Calculated properties

Formula	Symmetry	System	Theory	Remark	Result
the reaction Rh(acac)(cod)* → Rh(cod)* + acac* on Rh(111) precovered with 5.1 H per nm²	-	1.57 nm² cell, acac: acetylacetonate, cod: 1,5-cyclooctadiene	r2SCAN+rVV10//rev-vdW-DF2	the same calculation in rev-vdW-DF2 missed its lab check on clean surfaces' barriers; DFT didn't follow the whole path; an earlier saddle may be higher; the slab's lower magnetic state isn't used; the clean surface's value is doubtful	ETS(covered) − ETS(clean), both relative to the gas phase 0.02 eV
Au (gold)	Fm-3m	free-standing [110] nanowire (d = 0.73 nm), 7-atom repeat unit	PBEsol on rescaled r2SCAN geometries	this method missed its lab check on elements' work functions	work function 5.13 eV
rock salt GaN with Be on 4.17% of the cation sites and O on 4.17% of the anion sites	-	stress-free, one quasi-random Ga46Be2N46O2 cell	r²SCAN	not checked against measurements	unit-cell edge length a 4.216 Å
dissociation of SiIN(C(CH3)(NCH3))(CH3)* into SiN(C(CH3)(NCH3))(CH3)* and I* on Ni-terminated δ-Ni2Si(100) (cell axes b < a < c)	-	-	r2SCAN+rVV10//rev-vdW-DF2	not checked against measurements; an adsorbate has partly split; the surface itself rearranges	reaction energy with each species adsorbed separately -0.52 eV
WOCl4 + Zn → WOCl3 + ZnCl reaction with all species adsorbed on W(110)	-	-	harmonic transition-state theory on rev-vdW-DF2	this method missed its lab check on barriers; only an estimate, as no saddle converged	common logarithm of the rate constant of the forward reaction in s⁻¹ per site, at 200 °C and unit coverages 12.9; common logarithm of the rate constant of the forward reaction in s⁻¹ per site, at 300 °C and unit coverages 12.9; common logarithm of the rate constant of the forward reaction in s⁻¹ per site, at 400 °C and unit coverages 12.9; log10 kb (s⁻¹ per site, unit coverages) at 300 °C 6.4
amorphous indium gallium zinc oxide with an atomic ratio of In:Ga:Zn = 4:1:1	-	O atom (neighbours Ga at 1.97 Å (which has 5 O), Zn at 2.12 Å (5 O), In at 2.19 Å (5 O), In at 2.23 Å (6 O)), defect-free, melt-quenched sample 4, broadened by 1 eV, energy scale aligned to the experimental peak of ZnO	r2SCAN with half a core hole	not checked against measurements; a learned potential made the glass	cross section at the 1st of 4 maxima in the O K-edge NEXAFS spectrum 0.69 Mb; oxygen K-edge photoabsorption cross section at peak 2 of 4 0.97 Mb; σ_peak (O K-edge XAS, peak 3 of 4) 1.03 Mb; σ_peak (O K-edge, peak 4 of 4) 0.50 Mb
AlClI2 adsorbed on Al-terminated γ-TiAl(110)	-	-	RPBE//rev-vdW-DF2	the same calculation in rev-vdW-DF2 missed its lab check on binding energies	harmonic-oscillator adsorption free energy at 10 Pa, 200 °C 0.07 eV; harmonic-oscillator adsorption free energy at 10 Pa, 300 °C 0.34 eV; harmonic-oscillator adsorption free energy at 10 Pa, 400 °C 0.61 eV
P21/c monoclinic phase of HfO2 with Lu dopants on 12.5% of cation sites and Ta co-dopants on 12.5%	-	fully relaxed Hf24Lu4Ta4O64 supercell, one special quasi-random structure	r²SCAN	-	one third of the trace of the static dielectric tensor at fixed strain 18.5; lowest principal low-frequency permittivity at constant strain, electronic plus ionic 15.1; middle eigenvalue of the static dielectric tensor at fixed strain 19.2; ε_max^S (static, largest principal value) 21.2
a-GaZnO (Ga:Zn = 5:1)	-	O atom (bonded to 2 Ga and 1 Zn at 1.82 to 1.90 Å), defect-free, melt-quenched sample 1	r²SCAN	such values missed their lab check; a learned potential made the glass	¹⁷O quadrupolar coupling constant C_Q 6.01 MHz; electric-field-gradient (EFG) asymmetry η 0.50
an isolated pair of neutral H and Lu atoms	-	lowest electronic state found, spin-unrestricted	scalar-relativistic r2SCAN	-	⟨S²⟩ value at R = 1.3 Å 0.00; ⟨S²⟩ value at R = 1.4 Å 0.00; ⟨S²⟩ value at R = 1.5 Å 0.00
the transition state of the gas-phase reaction MoO2Br2 + cyclo[OSiH2OSiH2OSiH2OSiH2] → MoO2(OSiH2OSiH2OSiH2OSiH2Br)Br	-	singlet path; second reactant: a molecular model of a siloxane ring of four Si; surface modeled: silica	ωB97X-D3(BJ)	-	imaginary frequency ν‡ (absolute value) 39 cm⁻¹; Hirshfeld fragment charge (first reactant) 0.07 e
t-ZrO2 (101) slab in vacuum (P42/nmc, 6 cation layers)	-	indexed on a 3.6 × 3.6 × 5.2 Å cell, bare, doped with 1 Ti for Zr per 45 Å² cell, dopants in the second cation layer	r2SCAN+rVV10	not checked against measurements; the k-mesh can miss a band edge	ionisation potential of the dopant-side surface 7.12 eV; ionisation energy of the far face 7.12 eV; EA (surface nearest the dopants) 3.62 eV; far-side electron affinity 3.62 eV; theoretical bandgap energy (counting any surface states) 3.5 eV
Mg4Ir7As6	Im-3m	cell and coordinates from the r²SCAN meta-GGA	LAK	-	ρ₀λ product (constant mean free path approximation) 26.4 ×10⁻¹⁶ Ω m²
2H-MoS2 (P63/mmc) with 12.5% of the Mo atoms replaced by Ta (2.3×10²¹ cm⁻³)	-	non-SOC calculation, bulk layered phase, ordered array of charge-neutral dopants, undoped lattice constants from r2SCAN+rVV10	LAK on r2SCAN+rVV10 geometries	not checked against measurements	energy shift upon doping of the lowest component of the split valence band maximum -0.823 eV; VBM spectral weight (lowest split component) 8 %; Ev(doped) − Ev(undoped) for the second-lowest sublevel of the split edge 0.244 eV; spectral weight w of the second-lowest-lying state split from the VB edge 90 %
gas-phase reaction Si(OMe)3(dmae) → Si(OMe)3 + dmae	-	dmae: 2-dimethylaminoethoxo	ωB97M-V//PBE0-D3(BJ)	not checked against measurements	bond dissociation enthalpy, ΔH_298 525.3 kJ mol⁻¹; ΔG (298 K, 1 bar) 463 kJ mol⁻¹; ΔG (500 K, 1 bar) 418 kJ mol⁻¹; ΔG (700 K, 1 bar) 374 kJ mol⁻¹
tetragonal PbZr0.5Ti0.5O3(001) thin film (space group P4mm) with aluminum (001) top and bottom electrodes shorted together	-	17 cation planes thick, ending in PbO, ordered alloy, fcc Al strained to fit the film, abrupt single-domain model, planes counted from the interface that the polarization points away from	r2SCAN+rVV10	not checked against measurements; an electrode reconstructed	local cation–anion polar displacement normal to the interface at cation plane 7 0.45 Å; local cation–anion polar displacement normal to the interface at cation plane 8 0.34 Å; local cation–anion polar displacement normal to the interface at cation plane 9 0.45 Å; local cation–anion polar displacement normal to the interface at cation plane 10 0.34 Å; local cation–anion polar displacement normal to the interface at cation plane 11 0.45 Å; local cation–anion polar displacement normal to the interface at cation plane 12 0.34 Å
gaseous SiH3(CF3)	-	name: (trifluoromethyl)silane	ωB97M-V//ωB97X-D3(BJ)	the ion is at best metastable	root-mean-square radius of the excess electron's orbital at the optimized anion geometry 2.0 Å
wurtzite-structure Ga0.75Sc0.25N with 2.08% of its cation sites occupied by B	-	fully relaxed Ga35Sc12BN48 supercell, one special quasi-random structure	LDA	not checked against measurements	κ⊥ (static, perpendicular to c, fixed strain) 10.75; ε33^S (static) 13.04
SnO2:Hf (P42/mnm, 4.17% of the Sn sublattice, [Hf] = 1.1×10²¹ cm⁻³)	-	regularly spaced neutral dopants, constrained to the pristine r2SCAN cell, no SO coupling	LAK on r2SCAN geometries	not checked against measurements	host-band free-carrier count per dopant 0.00
amorphous ZrAl	-	melt-quenched	PBEsol	a learned potential made the glass	dens. 5.05 g/cc; volume change from the Cmcm crystal with as many atoms (uncertain by 0.5 points or more) 1.2 %
CoH(PF3)4* + H* → Co(PF3)4* + H2* on CoSi(100) (Co/Si termination)	-	-	harmonic transition-state theory on r2SCAN+rVV10//rev-vdW-DF2	the same calculation in rev-vdW-DF2 missed its lab check on barriers; the slab's lower magnetic state isn't used	common logarithm of the rate constant of the forward reaction in s⁻¹ per site, at 200 °C and unit coverages 8.8; common logarithm of the rate constant of the forward reaction in s⁻¹ per site, at 300 °C and unit coverages 9.6; common logarithm of the rate constant of the forward reaction in s⁻¹ per site, at 400 °C and unit coverages 10.3; log10 kb (s⁻¹ per site, unit coverages) at 300 °C 6.3
IrF6* → IrF5* + F* step on the Si-terminated IrSi(011) slab (axes b < a < c)	-	-	optB88-vdW//rev-vdW-DF2	the same calculation in rev-vdW-DF2 missed its lab check; it probably has a faster way to split; the saddle is mainly another motion than the bond's breaking	reaction barrier measured from the adsorbed reactant 0.15 eV; apparent activation barrier, referenced to the gas-phase reactant -4.45 eV
NiAl (CsCl prototype), Σ3 (111)[1-10] symmetric tilt grain boundary, S on Ni site	-	one impurity atom per 0.57 nm²	RPBE	not checked against measurements	minimum segregation energy over all sites, relative to a substitutional site in bulk NiAl (negative if bound) -1.31 eV
amorphous In-Zn oxide (In:Zn = 5:1)	-	O atom (bonded to 2 In and 2 Zn; 3.21 Å from the defect) at interstitial H (charge -1; as a hydroxyl; nearest metals Zn at 2.5 Å, In at 2.6 Å, In at 2.8 Å, In at 2.9 Å and In at 2.9 Å)	r²SCAN	not checked against measurements; a learned potential made the glass; it may ionize in a larger cell; metals trap two of the electrons, and in HSE06 such forms are almost never as stable as charge +1; includes a lasting rearrangement of the glass; without the cell's charged background, about 0.2 eV higher per unit of positive charge; with the core hole its sign may differ	O 1s binding energy shift in the initial-state approximation, relative to the O mean in the pristine film -0.12 eV; initial-state O 1s core-level shift (CLS) from the same atom's binding energy in the pristine structure -0.18 eV
cubic indium oxide	-	Si-for-In substitution adjacent to a N-for-O substitution, charge state +3, C1 symmetry	RPBE at r2SCAN's lattice	-	length of the defect's N-O bond 1.369 Å; mean separation of the defect's silicon atom from 2 neighbouring oxygen atoms 1.746 Å
α-beryllium oxide	-	As-for-O substitution, using elemental reference phases for the atomic chemical potentials	HSE06	not checked against measurements	defect formation energy ΔHD,q (q = -1, EF = EV) 17.09 eV
B1 magnesium oxide	-	As-for-Mg substitution, net charge +1 per defect, number density 1 x 10^20/cm^3, scattering by free charge carriers excluded	r2SCAN + T-matrix and Boltzmann transport	this method missed its lab check on dopants that give free carriers; the defect's scattering is probably a little low	LTC at 300 K with the defect modelled solely by changes in interatomic force constants 47.4 W/(m K)
Al-doped rutile TiO2 with 2 Al replacing Ti and 1 O vacancy per 16 formula units	-	pseudomorphic (110) film on IrO2, lowest-energy arrangement identified, monoclinic Cm	PBEsol	not checked against measurements; the rutile cell can't hold a distortion that may lower it; for one orientation of the dopants	lowest zone-center optical phonon frequency of the 47-atom cell without LO-TO splitting 63 cm⁻¹; highest long-wavelength optical phonon frequency (47-atom cell, no longitudinal-transverse splitting) 868 cm⁻¹
dissociative electron capture by MoCl5(NCO) in the gas phase giving MoCl5 + NCO⁻	-	-	r2SCAN-D4//ωB97X-D3(BJ)	not checked against measurements	0 K thermochemical limit for the reaction -1.39 eV
amorphous SiO2 (4.1 OH/nm²)	-	etch step (*O)3SiF + HF(g) → (*O)2SiF2 + *OH (HF breaking the Si-O back bond), 1.45 nm² cell, Si site starting with one 1.58 Å bond to F and 1.60, 1.61 and 1.63 Å bonds to O	r2SCAN+rVV10	not checked against measurements; one patch of a glass that a learned potential made; one site of one small amorphous model; the reference surface relaxed to a lower form; the surface is metastable, as it has a lower form	adsorption energy before reaction (negative if bound) -0.49 eV; reaction energy ΔEr from the isolated reactants to the product -1.38 eV
OH-terminated m-HfO2(-111) (terminal OH: 2.3 nm⁻², bridging OH: 2.3 nm⁻²)	-	Cl atom (in Cl3Zr; bonded to Zr, and to Hf of the surface; Cl-Zr 2.53 Å, Cl-surface Hf 2.69 Å) of the adsorbed product of the step O-H* + ZrCl4 → O-ZrCl3* + HCl, adsorbate coverage of 0.76 per nm²	PBEsol ΔSCF on r2SCAN+rVV10 geometries	its lab check passed, but had no case like this; the product may have lower forms	Cl 2p3/2 binding energy (referenced to the vacuum level of the adsorbate-free surface, calibrated to one measured line) 203.87 eV
gas-phase protolysis Cu(acac)2 + CH3OH → Cu(CH3O)(acac) + Hacac	-	Hacac: acetylacetone (enol), acac: acetylacetonate	collision-limit rate theory on PW6B95-D3(BJ)//ωB97X-D3(BJ)	the same calculation in ωB97M-V missed its lab check on rates; no saddle was found, and the real rate may be far lower	log10 of the upper-bound bimolecular rate constant in cm³/(molecule·s) at 100 °C (high-pressure limit) -21.6; log10 of the upper-bound bimolecular rate constant in cm³/(molecule·s) at 200 °C (high-pressure limit) -18.5; log10 of the upper-bound bimolecular rate constant in cm³/(molecule·s) at 300 °C (high-pressure limit) -16.5; log10 of the upper-bound bimolecular rate constant in cm³/(molecule·s) at 400 °C (high-pressure limit) -15.1